The (11-20) surface of ordered In0.5Ga0.5N (space group P3m1, #156) (film thickness 10.1 Å) was studied in PET-MAD-S 1.6+D3(BJ) (machine-learned potential), where its γ_surf equals 1.59 J/m2. A neutral Mn-on-Ni antisite defect (site 2 of 2) in MnNi6O8 (space group R-3m, #166) (relative to the pure elements, supercell of 30 atoms) was studied in DFT-PBE (remark: doubtful), where its energy of formation equals -2.52 eV.